Calculated properties

## Pb1 Pd1 Y2 [P2<sub>1</sub>/m]
DFT (r2SCAN) results
mean distance from Pd to its 9 nearest neighbours: 3.077 Å